LC-ωPBE-D3(BJ)/SMD//B3LYP-D4 run on Si–O bond cleavage by H3PO4 in the low-k organosilicate cluster model Si(CH3)(OH)2-OSiH3 in aqueous solution, no further explicit waters, etchant at 1 mol/L, direct path with no adduct (remark: this method missed its lab check) finished: Gibbs energy of the reactant complex relative to the separated reactants (25 °C) = 7.4 kJ/mol, Gibbs energy of the transition state relative to the separated reactants (Si-O forms, Si-O breaks and H transfer, 25 °C) = 96.5 kJ/mol, Gibbs energy of the product complex relative to the separated reactants (25 °C) = 16.3 kJ/mol
r²SCAN with a full core hole run on amorphous oxide with a metal composition of In:Ga:Zn = 2:2:1, O atom (neighbours Ga at 1.89 Å (which has 5 O), Zn at 2.01 Å (5 O), In at 2.07 Å (6 O), In at 2.15 Å (6 O)), defect-free, quenched sample 5, 1 eV broadening, energy scale calibrated to ZnO's measured peak (remark: such values missed their lab check; a learned potential made the glass) finished: onset of the O K-edge absorption (where the cross-section reaches 0.25 Mb) = 532.40 eV, centroid of the O K-edge absorption (over 528 to 548 eV) = 539.01 eV, peak energy of the O K-edge absorption (1st of 3 peaks) = 534.3 eV, peak energy of the O K-edge absorption (2nd of 3 peaks) = 539.3 eV, peak energy of the O K-edge absorption (3rd of 3 peaks) = 542.4 eV
r²SCAN+rVV10 run on β-Si3N4(0001) with 6.0 × 10^14 cm⁻² NH2 and 6.0 × 10^14 cm⁻² NH, etch step (*N)SiF3 + HF(g) + H2O(g) → *NH + H2O(g) + SiF4(g) (HF breaking the last Si-N back bond, with H2O as the proton's relay; once the site has reacted with 2 HF; the site also has a dative bond), 1.50 nm² cell (remark: not checked against measurements; the reference surface relaxed to a lower form) finished: reaction energy (from the separated reactants to the separated products) = -0.58 eV, reaction energy (from the separated reactants to the adsorbed products, before desorption) = -2.07 eV, desorption energy of both gaseous products = 1.49 eV
LC-ωPBE-D3(BJ)/SMD//B3LYP-D4 run on cluster-model (Si10, H-capped, (100)-like) edge SiF2-Si bond under oxidation by H2O2 with HCl in aqueous solution, 3 further explicit waters, etchant at 1 mol/L, its parts already together, multistep oxidation (remark: this method missed its lab check; the change with temperature is unreliable) finished: log10 of the Eyring rate per bond in s⁻¹ (80 °C, 1 mol/L of preassociated etchant) = -1.6
r²SCAN ΔSCF on r²SCAN+rVV10 geometries run on monoclinic ZrO2(-111) hydroxylated to 4.5 bridged OH groups/nm², N atom (in C4H12N2Zr; bonded to 2 C and Zr, and to Zr of the surface) of the adsorbed product of the step O-H* + O-Zr(NMe2)3* → (O)2Zr(NMe2)2* + HNMe2 (earlier: Zr(NMe2)4 binds at O-H and loses NMe2 as HNMe2), coverage 0.75 per nm² (remark: its lab check passed, but had no case like this; the product may have lower forms) finished: core-level N 1s binding energy (from the vacuum level of the adsorbate-free surface, calibrated to one measured line) = 402.52 eV
optB88-vdW on rev-vdW-DF2 geometries run on (0001) face of bare cobalt, ordered monolayer of the carboxylic acid C8H8O2 (R-COOH → RCOO* + ½ H2, R = benzyl), 3.17 molecules per nm², 1 per cell (remark: not checked against measurements; uncertain by about 0.2 μB) finished: change in the ferromagnetic slab's spin moment on coating = 0.0 μB per molecule
r²SCAN with a full core hole run on indium gallium oxide (amorphous, 1 In per 1 Ga), O atom (of a hydroxyl; neighbours Ga at 1.92 Å (which has 4 O), Ga at 1.98 Å (4 O); H at 0.977 Å; 0.98 Å from the defect) at interstitial H (charge +1; as a hydroxyl; nearest metals Ga at 2.4 Å, Ga at 2.5 Å, Ga at 2.5 Å, Ga at 2.6 Å and In at 3.2 Å) (remark: such values missed their lab check; a learned potential made the glass) finished: shift of the onset of the O K-edge absorption (relative to the same atom without the defect) = 1.61 eV, shift of the centroid of the O K-edge absorption (relative to the same atom without the defect) = 0.91 eV
HSE06 run on gallium(III) nitride, pair made of an In atom occupying a Ga lattice site and a Mn atom occupying a Ga lattice site, charge 0, spin 2, about Cs symmetry, nucleus: Ga with 4 N at 1.93 to 1.96 Å, 3.23 Å from the atom with the most spin, mean of 2 alike (remark: the isotropic part lacks core polarization) finished: principal ⁶⁹Ga hyperfine value (smallest in size) = 16.3 MHz, principal ⁶⁹Ga hyperfine value (middle in size) = 16.7 MHz, principal ⁶⁹Ga hyperfine value (largest in size) = 20.5 MHz